DFT results

Calculations on one Ti atom on a free-standing octahedral (1T) TiS₂ monolayer missing one S atom from its upper face with rev-vdW-DF2 on r²SCAN+rVV10 geometries (remark: the same calculation in r2SCAN+rVV10 missed its lab check; a lower state that displaces an atom of the sheet isn't counted) yield an E_ads at the most favorable site, referenced to the isolated atom, positive for binding of 5.46 eV and an energy of the most strongly bound site measured from the adatom state on the pristine sheet of 0.47 eV.
With B2GP-PLYP-D3(BJ)//ωB97X-D3(BJ), we obtain for the gas-phase dissociative ionization e⁻ + TaF5 → TaF4 + F⁺ + 2 e⁻ (remark: not checked against measurements) a thermodynamic threshold energy at 0 K of 23.39 eV.
With r²SCAN+rVV10, we obtain for the band of the rock of CH3 bonded to Si (mixed with the antisymmetric Si-C stretch of CH3 bonded to Si; the 3rd highest in wavenumber of 3 such; 3 modes per cell) at the reacting site after the step Si-H* + SiMe3(NMe2) → Si-SiMe3* + HNMe2 on Si₀.₅Ge₀.₅(100)-(2×1):H (one H bonded to each dimer atom) (1.2 nm² cell) (remark: not checked against measurements; this method's intensities are noisy on Si and Ge, and weak ones by twofold or more; one random arrangement of the alloy; the product may have lower forms) an infrared band strength per cell for out-of-plane polarisation of 0.9 km/mol.
With r²SCAN+rVV10, we obtain for the reaction Cl* + BuSH → SBu* + HCl (BuSH = butanethiol) on Cu(100), with half a layer of Cl in fourfold hollows (c(2×2)) (1.01 nm² cell) an interatomic distance across the newly formed S–Cu bond in the relaxed product of 2.20 Å.
Calculations on cyclo[C(CHCH3)CHCHCHCH] adsorbed on Rh(111) with rev-vdW-DF2 (remark: this method missed its lab check on binding energies) yield a harmonic Gibbs free energy of adsorption at 10 Pa and 200 °C of -2.18 eV, a harmonic Gibbs free energy of adsorption at 10 Pa and 300 °C of -1.87 eV and a harmonic Gibbs free energy of adsorption at 10 Pa and 400 °C of -1.57 eV.
Calculations on gaseous AlMe3(NH3) (name: amminetrimethylaluminium) with CCSD(T)//ωB97X-D3(BJ) (remark: not checked against measurements) yield a first vertical ionization energy of 9.11 eV and an adiabatic ionization energy of 8.07 eV.
Calculations on a Si monovacancy in 4H-SiC (on the quasi-cubic site of Si, net spin 2 μB at charge -2 and 1 μB at charge -3) with hybrid DFT (HSE06) yield a generalised configuration coordinate offset ΔQ between the -2 and -3 charge states of 0.70 amu^½ Å and a ΔR_max between charge states -2 and -3 of 0.07 Å.
Calculations on Au at an interstitial site in sinoite (Si₂ON₂) with hybrid DFT (HSE06) yield a closest gold–oxygen distance, charge state +1 of 2.32 Å, a closest gold–oxygen distance, charge state 0 of 2.55 Å and a closest gold–oxygen distance, charge state -1 of 2.42 Å.
With PBEsol ΔSCF on r²SCAN+rVV10 geometries, we obtain for an O atom (in Cl2HHfO; bonded to H and Hf; accepting an H bond from O) of the adsorbed product of the step O-HfCl3* + H2O → O-HfCl2(OH)* + HCl (earlier: HfCl4 binds at O-H and loses Cl as HCl) on (101) face of alpha-cristobalite SiO₂ carrying 4.9 hydroxyls per square nanometre as single silanols (coverage 0.61 per nm²) (remark: its lab check passed, but had no case like this; the product may have lower forms) a binding energy Eb of the oxygen 1s level with respect to the vacuum level of the surface without adsorbates (calibrated to one measured line) of 538.07 eV and a XPS chemical shift of O 1s from the substrate component of 0.13 eV.
With hybrid DFT (HSE06), we obtain for nitrogen substituting for oxygen in amorphous indium gallium zinc oxide (In:Ga:Zn = 3:2:1) (at an O site originally bonded to Ga at 1.98 Å, Ga at 2.11 Å, In at 2.12 Å, In at 2.19 Å) (remark: a learned potential made the glass; not checked against measurements, and a related check on crystals missed; the RPA puts such levels lower in energy; one site in one model) a transition level (-1/+1) below Ec of 1.07 eV.
Calculations on a substitutional W dopant in diamond (C) (neutral, 2 unpaired electrons) with PBEsol (partly with r²SCAN force constants) + T-matrix and Boltzmann transport (remark: the same calculation in r2SCAN missed its lab check; leaves out scattering by the defect's spin or reorientation; from a small supercell, whose images affect the defect strongly) yield a defect concentration giving ΔκL/κL,0 = −10% at room temperature of 1.2e+18 per cm³ and a defect concentration giving ΔκL/κL,0 = −50% at room temperature of 1.6e+19 per cm³.
Calculations on the gas-phase reaction Cr(acnac)3 → Cr(acnac)2 + acnac (acnac: 4-methylamino-3-penten-2-onato) with PBE0-D3(BJ) yield a Cr-N internuclear distance to the outgoing ligand in the undissociated reactant of 2.051 Å, a Cr-O internuclear distance to the outgoing ligand in the undissociated reactant of 1.959 Å, a total Wiberg-Mayer bond order to the leaving ligand of 0.81, a net charge on the dissociating ligand in the undissociated reactant from Bader analysis of -0.63 e and a vertical bond dissociation energy, electronic energy only of 490 kJ mol⁻¹.
With transition-state theory on r²SCAN+rVV10, we obtain for the reaction [C5H7O2]* + Hf(NMe2)4 → NMe2* + [C5H7O2]Hf(NMe2)3* (Hf(NMe2)4 = tetrakis(dimethylamido)hafnium) at a full inhibitor layer of acetylacetone (enol) (bound by Hacac + OH* → C5H7O2* + H2O; 2.8 per nm²) on wz-CoO(0001) with 5.7 bridging OH nm⁻², as a model of the native oxide on cobalt (1.40 nm² cell, gas at 10 Pa) (remark: not checked against measurements; a higher saddle may lie on the way; an unconfirmed saddle; other bonds change too; with estimated vibrations) a log10 of the attempt frequency for reaction from the adsorbed state in s⁻¹ at 250 °C of 9.9 and a base-10 logarithm of the unimolecular rate constant from the adsorbed state in s⁻¹ at 250 °C of -20.4.
Calculations on a C atom (in C4H12NSi; bonded to 3 H and C; one of 2 alike) of reacted SiH3(NEt2) (split into C4H12NSi (on Co and Si) and H (on Co and Si)) on adsorbate-free (111) surface of CoSi₂ with Si/Co/Si as its top three atomic layers (coverage 0.91 per nm²) with r²SCAN ΔSCF on r²SCAN+rVV10 geometries (remark: its lab check passed, but had no case like this; other products may be lower) yield a C 1s core-level binding energy relative to EF (calibrated against one experimental peak) of 284.66 eV.
Calculations on a vacuum-separated ZrO₂ (101) slab containing 8 cation planes and constructed from the non-centrosymmetric orthorhombic structure (space group Pca2_1) (polar axis c, with 1 × (O replaced by 2 Cl) on each face per 37 Å² cell, faces named by its polarization as cut) with r²SCAN+rVV10 (remark: not checked against measurements; the film left that phase as it relaxed, and what it became depends on the search) yield a mean bond length of Cl bound to 1 cation (at the polarization's negative face) of 2.38 Å, a mean Bader charge of Cl bound to 1 cation (at the polarization's negative face) of -0.64 e, an average M–Cl_2c bond length on the negative polar face of 2.71 Å, an average partial charge (Bader) of Cl with cation coordination number 2 at the negative polar surface of -0.70 e, an average M–O_3c bond length on the negative polar face of 2.10 Å and an average partial charge (Bader) of O with cation coordination number 3 at the negative polar surface of -1.30 e.
Calculations on the oxygen-transfer redox reaction RuOF₄(g) + CO(g) → RuF₄(g) + CO₂(g) with CCSD(T)//ωB97X-D3(BJ) (remark: the same calculation in ωB97M-V missed its lab check on transition metals' reaction enthalpies) yield a ΔrH(298 K) of -189.6 kJ mol⁻¹.
With HSE06 + transition-state theory with r²SCAN prefactors, we obtain for H_i in a-In-Zn-O (In:Zn = 1:3) (mean over sites) (remark: a learned potential made the glass; not checked against measurements; only 7 of 28 sites gave a value; in r2SCAN it would probably ionise first at some sites; a larger cell would probably lower r2SCAN's barrier at most sites) a base-10 logarithm of the transition-state-theory rate (per second) for metal-bound H to hydroxyl conversion over the lowest barrier, q = -1, 100 °C of 0.3, a base-10 logarithm of the transition-state-theory rate (per second) for metal-bound H to hydroxyl conversion over the lowest barrier, q = -1, 250 °C of 4.0 and a base-10 logarithm of the transition-state-theory rate (per second) for metal-bound H to hydroxyl conversion over the lowest barrier, q = -1, 400 °C of 6.1.
With PW6B95-D3(BJ)//ωB97X-D3(BJ), we obtain for the ligand redistribution NbBr₅(g) + Al(C₂H₅)₃(g) → Nb(C₂H₅)Br₄(g) + Al(C₂H₅)₂Br(g) (remark: not checked against measurements) a ΔrH(298 K) of -64.9 kJ mol⁻¹.
With PBEsol + Landauer transport, we obtain for the bcc Mo(110) / 4 atomic planes of Mo2N (fcc metal with ordered N in half of its octahedral holes)(001) / bcc Mo(110) junction (listed from the bottom up, matched at 8:3:8 surface cells, strained by up to 3.2%, each crystal's close-packed rows turned from the last one's by 8° then 8°) (remark: the same calculation in r2SCAN missed its lab check on sharp joins of pure metals; an idealized interface; a layer is distorted or partly rebuilt; a lower structure may exist) an ASR (area-specific resistance) of 2.15 fΩ m², an average reflection probability R of 72.2 % and an area-normalized Landauer conductance of 0.3358 ×10¹⁵ S/m².
Calculations on the reaction Ru(EtCp)2 → C14H17Ru* + H* (by C-H scission; Ru(EtCp)2 = bis(ethylcyclopentadienyl)ruthenium) at a full inhibitor layer of pyridine (bound by pyridine → pyridine*; 2.5 per nm²), less one molecule per cell, on pristine Ru(0001) (1.57 nm² cell, gas at 10 Pa) with transition-state theory on rev-vdW-DF2//r²SCAN+rVV10 (remark: not checked against measurements; assumes that the H is carried off; with estimated vibrations) yield a common logarithm of the net per-site reaction rate in s⁻¹ at 150 °C, competition from other reactions ignored of -1.4, a common logarithm of the net per-site reaction rate in s⁻¹ at 250 °C, competition from other reactions ignored of -1.5 and a common logarithm of the net per-site reaction rate in s⁻¹ at 350 °C, competition from other reactions ignored of -1.4.
Calculations on a substrate-free layer, 1.78 nm thick, parallel to the (111) plane of cubic Ir [Fm-3m, #225] (8 atomic layers, with 7.8 F atoms/nm² adsorbed in an ordered layer on the top face, 300 K, current along [1-21]) with PBEsol + non-self-consistent spin-orbit coupling on rescaled r²SCAN geometries (remark: not checked against measurements) yield a ballistic conductance per unit width of 32.4 G₀/nm, a Sharvin conductance per unit cross section GSh/A of 1.42 ×10¹⁵ S/m², a specific ballistic conductance (G/A) divided by its bulk value of 0.739, a relative conductivity σ/σ_bulk (constant-τ approximation, same τ for both) of 0.559 and a G_bal/G_bal,clean along the same crystal direction of 0.892.
Calculations on Si at an interstitial site in B-Nb₂O₅ with DFT (r2SCAN) yield a Bader charge of the Si atom in charge state +4 of 3.34 e.
Calculations on the gas-phase ligand exchange Ir(C2H4)2Cp + AlCl3 → Ir(C2H4)2Cl + AlCpCl2 with ωB97X-D3(BJ) yield a S(products) − S(reactants) at 298 K and 1 bar of 31.7 J/(mol K) and a ΔZPE_rxn of -2.1 kJ mol⁻¹.
With DFT (r2SCAN), we obtain for a Zn atom (bonded to 4 O; 2.80 Å from the defect) at an O vacancy holding two H (charge +2; as one H on metal and a hydroxyl; the missing O was bonded to 2 Ga and 1 Zn; nearest metals Ga at 1.7 Å, Zn at 1.9 Å, Ga at 2.5 Å, Ga at 3.1 Å and In at 3.5 Å) in amorphous In-Ga-Zn oxide (In:Ga:Zn = 1:3:2) (remark: not checked against measurements; a learned potential made the glass; without the cell's charged background, about 0.2 eV higher per unit of positive charge; with the core hole its sign may differ) an initial-state ΔBE(Zn 1s) vs. the Zn mean in the defect-free film of 0.22 eV and an initial-state Zn 1s core-level binding energy shift relative to the same atom in the defect-free structure of 0.04 eV.